DFT results

rev-vdW-DF2 gives Te substituting for Cu (site 2 of 2) in Cu3AsS4 [Pmn21] (1 in 12) (remark: doubtful: it includes the strain energy of another functional's geometry) a substitution energy E_sub of 2.0 eV.

DFT-HSE06 gives P-site As (site 7 of 7) in In₅Al₃P₇Sb [#6] (1/14 substitution) (remark: doubtful: it includes the strain energy of another functional's geometry) a substitution energy E_sub of 0.0 eV.